Calculated properties

| formula | symmetry | system | theory | remark | result | experimental value |
|---|---|---|---|---|---|---|
| W3Nb(010) | #65 | 6.7 Å thick film | PET-MAD-S 1.6 (machine-learned potential) | - | surface energy 3.20 J m-2 | - |
| epsilon-FeSi | P213 | - | HSEsol | doubtful: the step to a band edge, which was taken from another method's bands, may not hold here | calculated energy gap 1.34 eV | band gap 0.05 eV (B20 (ε)) |
| TaTiAl8 | P2/m | - | PET-OMAD-S (machine-learned potential) | - | enthalpy of formation -0.09 eV per atom | - |
| KPb2 | Fd-3m | neutral Pb vacancy, 24-atom cell | PBEsol+D3(BJ) | - | density of electronic states g(E) within roughly 0.4 eV on either side of the Fermi level 0.385 states/eV per atom | - |